First-principles data

formula	space group	system	theory	remark	result
LiPd6As	I4/mmm	-	r2SCAN	-	G-modulus 48 GPa; Young's modulus 132 GPa
Heusler ScPd$_{2}$Al	-	neutral $\mathrm{Va_{Pd}}$	r2SCAN	-	change in total cell magnetization due to one vacancy 0.00 μ_B
Ta$_{4}$GaB (100)	P4/mcc, No. 124	-	PET-MAD, on structures that it relaxed and DFT didn't	on (100), with the saddle 0.49 eV below the gas	E$_{a}$(H$_{2}$(g) dissociative adsorption, MLIP//MLIP) 0.00 eV
Ag$_{4}$Ir$_{3}$BS$_{8}$O$_{32}$	C2/m, No. 12	-	HSE06	-	enthalpy of formation -1.05 eV atom⁻¹
KCa2Si3O8(OH)	P-1	-	r2SCAN	-	atomic volume 12.5 A^3/atom
Zn$_{4}$SeS$_{3}$	R3m, No. 160	start: r²SCAN	GW (G0W0@r²SCAN)	-	computed energy gap 3.10 eV
Rb3Pt4Tl4	I-43m	-	r²SCAN+rVV10	-	G-modulus 23 GPa; Young's modulus 61 GPa
LaPdCu (11-21)	P-62m, No. 189	-	RPBE	-	RPBE adsorption energy of H -0.354 eV